First-principles data

| crystal | symmetry | system | functional | remark | result |
|---|---|---|---|---|---|
| zinc blende indium monoarsenide | - | point defect Sc_In, in the growth that favours it most, with chemical potentials relative to the elements of -3.23 eV for Sc and -0.72 eV for In | r2SCAN+rVV10 with HSE06 band edges | not checked against measurements | formation energy (charge 0, Fermi level at VBM) 1.29 eV; defect formation energy E^f for a mid-gap Fermi level 1.29 eV |
| 4H-SiC | P63mc | Mn on Si's site, in its lowest form at each charge | r²SCAN | not checked against measurements | lowest principal elastic dipole moment at charge +1 and EF = Ev (positive sign: defect expands the lattice) -1.3 eV; median eigenvalue of Pij for q = +1 and EF = Ev (positive = lattice expansion) 3.1 eV; P1 in the +1 charge state for EF = Ev (elastic dipole principal values ordered P1 ≥ P2 ≥ P3, positive for dilatation of the crystal) 3.1 eV |
| alpha-germanium(II) telluride | R3m | point defect Co_i | r2SCAN+rVV10 | - | Co–Ge nearest-neighbour bond length for charge +1 2.48 Å; Co–Ge nearest-neighbour bond length for charge -1 2.28 Å |
| [CoF3(OH)(H2O)2]⁻ in aqueous solution | - | octahedral, singlet | ωB97M-V/SMD//B3LYP-D4 with 12 explicit outer waters | a species may have a lower form; a structure keeps a stray imaginary mode | total IAO charge on the outer water molecules -0.22 e |
| Cl-covered InP(110) at a coverage of 8.2 Cl atoms/nm², starting from the clean surface | - | removal of one surface atom as InCl(g), 1.47 nm² cell | HSE06//r2SCAN+rVV10 | not checked against measurements; a rebuilt layer, which a real surface needn't reach; an upper bound | removal energy at the easiest site found, with any ligands taken from the surface 1.63 eV |
| the gas-phase dissociation MnI(CO)3⁻ → Mn(CO)3⁻ + I | - | - | ωB97M-V//ωB97X-D3(BJ) | not checked against measurements; the double hybrid and the other functionals disagree; a ground state's spin is unsure; spin-contaminated | dissociation energy at 0 K 3.82 eV |
| rock salt titanium(III) nitride | Fm-3m | point defect H_i, in the lowest form on its migration path | r²SCAN | a rival form or path lies close; not checked against measurements | defect relaxation volume 2.8 Å^3 |
| MoOCl4(a) → MoOCl3(a) + Cl(a) on the Mo(110) surface with a preadsorbed oxygen density of 10.7 atoms/nm² | - | 1.12 nm² cell | RPBE//rev-vdW-DF2 | the layer has a lower arrangement that the search missed; the barrier may be far too high, as the path may not begin at the reactant's lowest pose; the layer rearranges into a higher form than its reference, and a lower one may exist; a lower path, on which other bonds change too, may exist; the clean surface's value is doubtful | difference in gas-referenced transition-state energy between the covered and clean surfaces (covered − clean) 3.84 eV |
| first intermediate in the aqueous cleavage of the Si-O bond of SiF3-OPO(OH)2 (a cluster model of phosphosilicate glass) by water | - | 3 further explicit waters, in pure water, associative path; at this point: adduct | B3LYP-D4/C-PCM | - | d(Si–O) for the bond to the leaving group 1.652 Å |
| hcp cobalt metal | P6_3/mmc | migration of the Mg_Co–V_Co pair, path: the lowest for long-range travel | RPBE | - | migration barrier 0.99 eV |
| gas-phase ligand exchange Al(CH3CH(CH3)O)(CH3)2 + Si2H6 → AlH(CH3)2 + CH3CH(CH3)OSiH2SiH3 | - | - | transition-state theory with Eckart tunneling on PBE0-D3(BJ)//ωB97X-D3(BJ) | not checked against measurements; overstated, as the saddle lies below the reactants | log10 k_HPL at 100 °C (k in cm³/molecule/s) -18.0; log10 k_HPL at 200 °C (k in cm³/molecule/s) -16.3; log10 k_HPL at 300 °C (k in cm³/molecule/s) -15.8; log10 k_HPL at 400 °C (k in cm³/molecule/s) -15.7 |
| splitting of surface-bound Ta(NH)I4 into surface-bound TaI4 and NH on the nitrogen-terminated (10-11) face of the epsilon phase of TaN | - | - | rev-vdW-DF2 | this method puts whole depositions too far uphill | ΔE_rxn (species adsorbed separately) -0.16 eV |
| wurtzite GaN co-doped with Zn (4.17% of cation sites) and Nb (2.08% of cation sites) | - | stress-free, one quasi-random Ga45Zn2NbN48 cell, single domain | LDA | not checked against measurements | 33 component of the piezoelectric stress tensor e 0.85 C/m2; 31 component of the piezoelectric stress tensor e -0.46 C/m2; 15 component of the piezoelectric stress tensor e -0.31 C/m2; e31,f -0.69 C/m2 |
| Ru | P63/mmc | free-standing 1.17 nm thick (10-10) film, 10 atomic layers, both faces Ru-terminated and cut 0.78 Å above the next layer, with 8.7 N atoms/nm² adsorbed in an ordered layer on the top face | PBEsol on rescaled r2SCAN geometries | not checked against measurements | nitrogen adsorption energy ΔE_ads per adatom (referenced to ½ N2, negative if favorable, without zero-point correction) -0.64 eV |
| Cu-for-Si substitution at the Σ5 (310)[001] STGB of fluorite CoSi2 | - | one solute atom per 0.89 nm² | RPBE | not checked against measurements; the host has moments that may be an artifact; the fracture surfaces are metastable | solute-induced change in the work of separation per solute atom in the Rice-Wang model, lowest-energy site on either fracture surface (negative = embrittling) -0.37 eV |
| silicon vacancy close to the Si(001)/Si3N4 interface | - | 2.5 Å into the Si from interface 2, at a site bonded to 4 Si, Fermi level at the VBM of Si, against Si | r²SCAN | one site in one model; includes a wider rearrangement of the stack; not converged with the cell's size; not checked against measurements | E_form(q = -1) 2.05 eV |
| aqueous-phase scission of the silicon–oxygen bond in Si(OH)3-OSiH3 (a molecular model for SiO2) by the F⁻ ion | - | no further explicit waters, etchant at 1 mol/L, associative path | ωB97M-V/SMD//B3LYP-D4 | this method missed its lab check; with so few waters the separated reactants lie too high, so the etchant seems too reactive | gas-phase electronic contribution to the activation free energy at 25 °C 14.0 kJ/mol; continuum solvation contribution to the Gibbs energy of activation at 25 °C 37.1 kJ/mol; zero-point correction to the Gibbs free energy barrier at 25 °C -6.0 kJ/mol; thermal contribution to the activation enthalpy (excluding zero-point energy) at 25 °C -0.1 kJ/mol; −TΔS contribution to ΔG‡ at 25 °C -1.4 kJ/mol |
| aqueous cleavage of the Si-Si bond of SiF-Si across the dimer of a nine-atom cage cut from Si(100) and capped with H (a cluster model of silicon) by HF | - | 3 further explicit waters, etchant at 1 mol/L, associative path | LC-ωPBE-D3(BJ)/SMD//B3LYP-D4 | this method missed its lab check; the change with temperature is unreliable | log10 of the per-bond transition state theory rate in s⁻¹ at 80 °C in 1 M etchant -1.6 |
| free-standing (011) slab of polar orthorhombic (Pca21) Hf0.5Zr0.5O2 with 8 cation layers | - | polar axis c, Hf and Zr in alternate planes, 1×2 cell, with 3 × (F⁻ added on the positive face and O replaced by F on the negative face) per 75 Å² cell | r2SCAN+rVV10 | not checked against measurements | average metal–oxygen bond distance for O bonded to 3 cations at the positively poled surface 2.11 Å; mean QTAIM charge of O with 3 nearest-neighbour cations at the polarisation's positive face -1.29 e |
| gaseous SeO2Cl2 | - | name: dichlorodioxoselenium | PBE0-D3(BJ)//ωB97X-D3(BJ) | not checked against measurements | vertical ionization potential 11.86 eV; adiabatic ionization energy 11.34 eV; EA_vert 2.08 eV; vertical electron detachment energy of the anion 4.80 eV |
| (0001)-oriented α-Al2O3 with its surface hydroxylated to 15.3 bridging OH per nm² | - | O atom (in a molecule with no bond to the surface; bonded to H and C; donating an H bond to O) of intact adsorbed acetic acid, coverage 0.73 per nm² | r2SCAN on r2SCAN+rVV10 geometries | - | net Bader charge of the oxygen atom in the ground state -1.28 e; QTAIM charge of O in the presence of the core hole, including the hole's charge -0.74 e; increase in the adsorbate's Bader electron population with the core hole (an overestimate of the charge transfer) 0.12 |
| (111)-oriented silicon in which every top surface atom carries one H atom | - | etch step (*Si)SiI3 + H2O(g) → *SiH + SiI3(OH)(g) (H2O breaking the last Si-Si back bond), 1.15 nm² cell | HSE06-D3(BJ)//r2SCAN+rVV10 with a ωB97M-V cluster correction | not checked against measurements | pre-reaction adsorption energy (negative = favorable) -0.19 eV; overall reaction energy (isolated reactants to isolated products) -0.29 eV; energy of the adsorbed products relative to the separated reactants -0.83 eV; E_des of the gaseous product 0.53 eV |
| gas-phase dissociative ionization e⁻ + TiCpH → TiH + Cp⁺ + 2 e⁻ | - | - | ωB97M-V//ωB97X-D3(BJ) | not checked against measurements; unsure, as CCSD(T) disagrees | thermochemical threshold at 0 K 12.69 eV |
| AlN(10-10), with one NH2 on each top Al and one H on each top N | - | band of the Al-N stretch of NH bonded to Al and Hf (mixed with the motion of the slab's own bonds; one mode per cell) at the reacting site after the step N-H* + Hf(NEtMe)4 → N-Hf(NEtMe)3* + HNEtMe, 0.9 nm² cell | rev-vdW-DF2 | not checked against measurements; the product may have lower forms | IIR per cell (E ⊥ surface) 47 km/mol |